First-principles data

At the optB86b-vdW level, ordered AlW₀.₅Mo₀.₅ (Fm3̄m, #225) shows a lowest optical phonon frequency at Γ (imaginary shown as negative) of 98.79 1/cm.

According to LDA, K2Li2SeTe (P4mm) has a lowest optical phonon frequency at Γ (imaginary shown as negative) of 81.57 1/cm, an average high-frequency dielectric constant of 4.465, a long-wavelength refractive index n∞ averaged over polarisation directions of 2.113 and a Δn (ne − no) of -0.064.

At the SOGGA level, MnIr₂Al₃ (P4/mmm, #123) shows a lowest optical phonon frequency at Γ (imaginary shown as negative) of 102.4 1/cm.

According to PET-MAD-S 1.6 (machine-learned potential), Ti₄Pd (I4/mmm, #139) has a lowest optical phonon frequency at Γ (imaginary shown as negative) of 130.2 1/cm.

According to r2SCAN, MoPt₂Au₂ (P3̄m1, #164) (-1% [11̄00] uniaxial strain) has a lowest optical phonon frequency at Γ (imaginary shown as negative) of 25.17 1/cm.

At the LDA level, nickel(II) telluride (NiTe) (R3̄m, #166) shows a lowest optical phonon frequency at Γ (imaginary shown as negative) of 83.96 1/cm.

According to CHGNet 0.3.0 (machine-learned potential), Ti₄Ni₄In₂BiSb (I4̄, #82) (-1.5% (001) biaxial strain, out-of-plane dimension fixed) has a lowest optical phonon frequency at Γ (imaginary shown as negative) of 51.14 1/cm.

At the HSE06 level, B₃AlP₃As (Amm2, #38) (pressure: 1.5 GPa) shows a lowest optical phonon frequency at Γ (imaginary shown as negative) of 73.11 1/cm.

At the HSE06 level, CsRbK₂ZnSb₂ (R3m, #160) shows a lowest optical phonon frequency at Γ (imaginary shown as negative) of 20.72 1/cm.

According to rVV10, η-Hf₃N₂ (R3̄m, #166) has a lowest optical phonon frequency at Γ (imaginary shown as negative) of 90.97 1/cm.

At the HSE06 level, TiAl3-type Pd₃In ((110)-plane biaxial strain: -1%) shows a lowest optical phonon frequency at Γ (imaginary shown as negative) of 135.9 1/cm.

At the PBEsol level, foordite tin niobate (-1.2% [100] uniaxial strain) shows a lowest optical phonon frequency at Γ (imaginary shown as negative) of 63.87 1/cm, an average high-frequency dielectric constant of 7.000 and a long-wavelength refractive index n∞ averaged over polarisation directions of 2.646.

According to r2SCAN+D3(BJ), TiClI₃ (P6₃mc, #186) (pressure: 1.5 GPa) has a lowest optical phonon frequency at Γ (imaginary shown as negative) of 12.27 1/cm.

According to HISS, CaAuZn₂Si (I4mm, #107) has a lowest optical phonon frequency at Γ (imaginary shown as negative) of 92.82 1/cm.

According to HSE06, Li3VSe2Te2 (Cmm2) has a lowest optical phonon frequency at Γ (imaginary shown as negative) of 36.39 1/cm.

According to PET-MAD-S 1.6 (machine-learned potential), AlNb₄ (I4/m, #87) (with the lattice vectors of AlW₄) has a lowest optical phonon frequency at Γ (imaginary shown as negative) of 170.9 1/cm.